DFT results

| Crystal | Symmetry | Method | Result | expt. |
|---|---|---|---|---|
| InZn2AgTe4 | No. 121 | r2SCAN meta-GGA | ordinary refractive index 2.944; n_c 2.958 | - |
| AsSeS | No. 4 | r2SCAN meta-GGA | index of refraction for b-polarized light 2.491; RI for light linearly polarised in the direction θ = 44° (from z), φ = 0° (from x) 2.586; RI for light linearly polarised in the direction θ = 46° (from z), φ = 180° (from x) 2.691 | - |
| Na3B3O8H4 | No. 9 | r2SCAN meta-GGA | RI for light linearly polarised in the direction θ = 21° (from z), φ = 180° (from x) 1.493; index of refraction for b-polarized light 1.529; RI for light linearly polarised in the direction θ = 69° (from z), φ = 0° (from x) 1.530 | - |
| BeS | P63mc | r2SCAN meta-GGA | ordinary refractive index 2.223; n_c 2.227 | - |
| 6H-CdI2 | P3m1 | r2SCAN meta-GGA | ordinary refractive index 2.257; n_c 2.078 | CdI2 (phase not stated): refractive index 2.7 (at 600 nm) |
| α-quartz BeF2 | - | r2SCAN meta-GGA | ordinary refractive index 1.342; n_c 1.344 | BeF2 (amorphous): refractive index 1.275 (at 589 nm); BeF2 (amorphous, glass): refractive index 1.27 (at 589 nm) |
| AlGaSe3 | No. 9 | r2SCAN and r2SCAN+rVV10 | index of refraction for b-polarized light 2.486; RI for light linearly polarised in the direction θ = 72° (from z), φ = 0° (from x) 2.491; n_c 2.543 | - |
| ZrNbO4F | P2221 | r2SCAN meta-GGA | n (E ∥ a) 1.911; index of refraction for b-polarized light 2.199; n_c 2.079 | - |